First-principles data

At the rev-vdW-DF2 level, HfHCp adsorbed on Hf/N-terminated HfN(100) shows a d<sub>min</sub>(Hf–N), adsorbate Hf to surface N of 2.11 angstrom, a nearest-neighbor distance from adsorbate Hf to surface Hf of 3.09 angstrom, a d<sub>min</sub>(C–Hf), adsorbate C to surface Hf of 2.73 angstrom, a d<sub>min</sub>(H–Hf), adsorbate H to surface Hf of 2.04 angstrom, a longest Hf-C bond length in the adsorbate of 2.55 angstrom and a longest C–C bond in the adsorbed species of 1.44 angstrom.